When Zr7MnCo12ZnInSn6 (space group F-43m, No. 216) (double counting: fixed, bands: r2scan, kelvin: 600) is calculated with r2SCAN+DMFT at 600 K with a fixed double counting, paramagnetic, with an assumed rate for phonons, the paramagnetic DMFT Seebeck coefficient at 600 K is -70 μV K⁻¹.
When Nb4Fe5Sb4 (space group P-43m, No. 215) (j: 0.2, double counting: fixed, bands: r2scan, kelvin: 600) is calculated with r2SCAN+DMFT at 600 K with J = 0.2 eV and a fixed double counting, paramagnetic, with an assumed rate for phonons (remark: with mostly assumed scattering), the paramagnetic DMFT Seebeck coefficient at 600 K is -115 μV K⁻¹.
We ran r2SCAN+DMFT at 600 K with a fixed double counting, paramagnetic, with an assumed rate for phonons on Mg2Fe3Si3N8 (space group P-4, No. 81) (double counting: fixed, bands: r2scan, kelvin: 600) (remark: sensitive to the assumed scattering) and found that its paramagnetic DMFT Seebeck coefficient at 600 K is 32 μV K⁻¹.